First-principles data

We ran r²SCAN+rVV10 shifted to the HSE06 gap on Fr$_{2}$HF in #141 and found that its onset of direct absorption at 1 per μm is 3.59 eV, its theoretical onset above band gap is 0.02 eV, its onset of direct absorption at 10 per μm is 4.30 eV, its direct absorption at 589 nm is 0.00 per μm and its efficiency of an ideal solar cell 0.5 μm thick by direct absorption is 0.9 %.

When Ba$_{3}$CaPb$_{2}$O$_{6}$ in #164 is calculated with r²SCAN shifted to the HSE06 gap, the onset of direct absorption at 1 per μm is 3.67 eV, the theoretical onset above band gap is 0.47 eV, the onset of direct absorption at 10 per μm is 3.78 eV, the direct absorption at 589 nm is 0.00 per μm and the efficiency of an ideal solar cell 0.5 μm thick by direct absorption is 0.6 %.

When Ac$_{2}$TeSe$_{2}$ in #164 is calculated with r²SCAN+rVV10 shifted to the HSE06 gap, the onset of direct absorption at 1 per μm is 3.13 eV, the theoretical onset above band gap is 0.52 eV, the onset of direct absorption at 10 per μm is 3.56 eV, the direct absorption at 589 nm is 0.00 per μm and the efficiency of an ideal solar cell 0.5 μm thick by direct absorption is 2.8 %.

When CsPdCl$_{3}$ in #72 is calculated with r²SCAN+rVV10 shifted to the HSE06 gap, the onset of direct absorption at 1 per μm is 3.34 eV, the theoretical onset above band gap is 0.27 eV, the onset of direct absorption at 10 per μm is 3.81 eV, the direct absorption at 589 nm is 0.00 per μm and the efficiency of an ideal solar cell 0.5 μm thick by direct absorption is 1.9 %.

We ran r²SCAN shifted to the HSE06 gap on Na$_{2}$LiOCl in #123 and found that its onset of direct absorption at 1 per μm is 4.60 eV, its theoretical onset above band gap is 0.04 eV, its onset of direct absorption at 10 per μm is 5.53 eV, its direct absorption at 589 nm is 0.00 per μm and its efficiency of an ideal solar cell 0.5 μm thick by direct absorption is 0.0 %.

We ran r²SCAN+rVV10 shifted to the HSE06 gap on ordered Rb$_{0.4}$Na$_{0.6}$Br in #12 and found that its onset of direct absorption at 1 per μm is 5.34 eV, its theoretical onset above band gap is 0.11 eV, its onset of direct absorption at 10 per μm is 6.18 eV, its direct absorption at 589 nm is 0.00 per μm and its efficiency of an ideal solar cell 0.5 μm thick by direct absorption is 0.0 %.

We ran r²SCAN+U shifted to the HSE06 gap on cobalt niobate (CoNb$_{2}$O$_{6}$) in #12 and found that its onset of direct absorption at 1 per μm is 3.11 eV, its theoretical onset above band gap is 0.35 eV, its onset of direct absorption at 10 per μm is 3.75 eV, its direct absorption at 589 nm is 0.00 per μm and its efficiency of an ideal solar cell 0.5 μm thick by direct absorption is 3.7 %.

When Na$_{2}$PbSnF$_{6}$ in #146 is calculated with r²SCAN shifted to the HSE06 gap + spin-orbit coupling, the onset of direct absorption at 1 per μm is 4.59 eV, the theoretical onset above band gap is 0.00 eV, the onset of direct absorption at 10 per μm is 4.77 eV, the direct absorption at 589 nm is 0.00 per μm and the efficiency of an ideal solar cell 0.5 μm thick by direct absorption is 0.0 %.

We ran r²SCAN+rVV10 shifted to the HSE06 gap on C$_{9}$H$_{9}$Cl$_{2}$NO in #2 and found that its onset of direct absorption at 1 per μm is 4.30 eV, its theoretical onset above band gap is 0.00 eV, its onset of direct absorption at 10 per μm is 4.46 eV, its direct absorption at 589 nm is 0.00 per μm and its efficiency of an ideal solar cell 0.5 μm thick by direct absorption is 0.0 %.

We ran r²SCAN+rVV10 shifted to the HSE06 gap on copper(I) sulfate (Cu$_{2}$SO$_{4}$) in #70 and found that its onset of direct absorption at 1 per μm is 3.72 eV, its theoretical onset above band gap is 0.73 eV, its onset of direct absorption at 10 per μm is 4.23 eV, its direct absorption at 589 nm is 0.00 per μm and its efficiency of an ideal solar cell 0.5 μm thick by direct absorption is 0.9 %.

When FrU(PO$_{4}$)$_{2}$ in #164 is calculated with r²SCAN+U shifted to the HSE06 gap, the onset of direct absorption at 1 per μm is 4.32 eV, the theoretical onset above band gap is 0.31 eV, the onset of direct absorption at 10 per μm is 4.50 eV, the direct absorption at 589 nm is 0.00 per μm and the efficiency of an ideal solar cell 0.5 μm thick by direct absorption is 0.0 %.

We ran r²SCAN+U+rVV10 shifted to the HSE06 gap on C4H6FeO6 in P212121 and found that its onset of direct absorption at 1 per μm is 3.76 eV, its theoretical onset above band gap is 0.01 eV, its onset of direct absorption at 10 per μm is 6.41 eV, its direct absorption at 589 nm is 0.00 per μm and its efficiency of an ideal solar cell 0.5 μm thick by direct absorption is 0.4 %.

When BaSr$_{2}$MnS$_{4}$ in #63 is calculated with r²SCAN+rVV10 shifted to the HSE06 gap, the onset of direct absorption at 1 per μm is 3.54 eV, the theoretical onset above band gap is 0.60 eV, the onset of direct absorption at 10 per μm is 3.83 eV, the direct absorption at 589 nm is 0.00 per μm and the efficiency of an ideal solar cell 0.5 μm thick by direct absorption is 1.1 %.

We ran r²SCAN shifted to the HSE06 gap on platinum(II) sulfate (PtSO$_{4}$) in #15 and found that its onset of direct absorption at 1 per μm is 3.84 eV, its theoretical onset above band gap is 0.18 eV, its onset of direct absorption at 10 per μm is 4.11 eV, its direct absorption at 589 nm is 0.00 per μm and its efficiency of an ideal solar cell 0.5 μm thick by direct absorption is 0.3 %.

We ran r²SCAN+rVV10 shifted to the HSE06 gap on KTlAl2Br8 in R-3 and found that its onset of direct absorption at 1 per μm is 5.66 eV, its theoretical onset above band gap is 0.02 eV, its onset of direct absorption at 10 per μm is 5.71 eV, its direct absorption at 589 nm is 0.00 per μm and its efficiency of an ideal solar cell 0.5 μm thick by direct absorption is 0.0 %.

When Ca$_{2}$MgS$_{3}$ in #71 is calculated with r²SCAN shifted to the HSE06 gap, the onset of direct absorption at 1 per μm is 4.62 eV, the theoretical onset above band gap is 0.95 eV, the onset of direct absorption at 10 per μm is 4.77 eV, the direct absorption at 589 nm is 0.00 per μm and the efficiency of an ideal solar cell 0.5 μm thick by direct absorption is 0.0 %.